Calculated properties

mTASK run on C4H12CuN2O4 [P21/c], at 2 GPa (remark: doubtful: the run may have ended in a false, metastable or unconverged electronic or spin state) finished: hole mass (harmonic mean over directions) = 5.210 m_e, largest spin moment on one atom = 0.636 μB
MS1 run on ScCN2F [Cmcm] finished: hole mass (harmonic mean over directions) = 0.787 m_e
DFT-LDA run on GdGaO3 [Pm-3m] finished: hole mass (harmonic mean over directions) = 0.827 m_e, largest spin moment on one atom = 6.874 μB
GLLB-SC run on Cs4RbCuSb2 [R-3m], uniaxial strain ∥ [1-100]: +2%, transverse dimensions constant (remark: doubtful) finished: hole mass (harmonic mean over directions) = 1.238 m_e
DFT-LDA run on B2O3-I, uniaxial strain ∥ [0001]: +3%, transverse dimensions constant (remark: doubtful) finished: hole mass (harmonic mean over directions) = 3.652 m_e
GGA-PBEsol run on Pb3Ge5Se2Te6 [Cm] (remark: doubtful: the gap is so narrow that the bands may be inverted) finished: hole mass (harmonic mean over directions) = 0.112 m_e
r²SCAN run on SnCd3S4 [Pm] finished: hole mass (harmonic mean over directions) = 0.888 m_e, median energy of the optical transitions = 5.106 eV
GGA-PBEsol run on Rb2SiH6 [Fm-3m], (111) in-plane biaxial strain of -3% finished: hole mass (harmonic mean over directions) = 1.165 m_e, energy relative to the unstrained cell = 4.757 meV/atom, mean in-plane stress, positive in tension = -1.365 GPa
r²SCAN run on LaYO3 [Imma], (100) in-plane biaxial strain of -1% finished: hole mass (harmonic mean over directions) = 1.142 m_e, energy relative to the unstrained cell = 2.914 meV/atom, mean in-plane stress, positive in tension = -2.858 GPa
GGA-PBEsol run on Ba2SiO4 [P2_1/m], (100) in-plane biaxial strain of -1.2% (remark: doubtful: two programs disagree under PBEsol) finished: hole mass (harmonic mean over directions) = 5.452 m_e
r²SCAN run on Cu2Sc2SiGeSe8 [C2] finished: hole mass (harmonic mean over directions) = 2.105 m_e
r2SCAN+D3(BJ) run on XeC2O4F2 [C2/m], (100) in-plane biaxial strain of -1.5% (remark: doubtful) finished: hole mass (harmonic mean over directions) = 5.482 m_e
rVV10 run on C4H8N3O4As [P1], under an applied pressure of 0.5 GPa (remark: doubtful) finished: hole mass (harmonic mean over directions) = 4.672 m_e
TM run on ordered Al0.5Ga0.5Te [Cm] finished: hole mass (harmonic mean over directions) = 0.336 m_e
r2SCAN+D3(BJ) run on Cu3PO4 [P-3m1] (remark: doubtful) finished: hole mass (harmonic mean over directions) = 2.544 m_e
TM run on SiO2 [P6322], -1% uniaxial strain along [1-100] (remark: doubtful) finished: hole mass (harmonic mean over directions) = 1.663 m_e